| compound | system | method | area-weighted surface energy of the Wulff shape (MLIP-relaxed slabs, no DFT relaxation) [J/m2] | percentage area of the dominant form in the equilibrium habit, from slabs optimised with a machine-learned interatomic potential and not DFT [%] | flatness of the Wulff construction from slabs optimized with a machine-learned interatomic potential and not with DFT | equilibrium morphology elongation (slabs optimised with an ML potential, not with DFT) | sphericity of the equilibrium crystal shape from slabs relaxed with a machine-learning potential rather than DFT | A({110})/A_total in the Wulff construction (slabs relaxed by MLIP only, not DFT) [%] |
|---|---|---|---|---|---|---|---|---|
| orthorhombic Al6Mn | face: (1 1 0) | a learned potential, on slabs that it relaxed and DFT didn't | 1.50 | 34 | 1.04 | 1.03 | 0.98 | 2 |